First-principles data

formula  case  functional  remark  result
gas-phase reaction SiCl3(CH2CH2CH3) + Si(O)(OSiH3)3 → SiCl3(CH2CHCH3) + Si(OH)(OSiH3)3  second reactant: a molecular model of a non-bridging oxygen, which is an Si-O radical; surface modeled: silica  PW6B95-D3(BJ)//ωB97X-D3(BJ)  not checked against measurements  298 K reaction enthalpy -103.5 kJ mol⁻¹
ferroelectric TaLiO3  interstitial Na  r2SCAN with HSE06 band edges  a lower state may be missing; a further charge may be stable  lowest stable charge state 0.00 e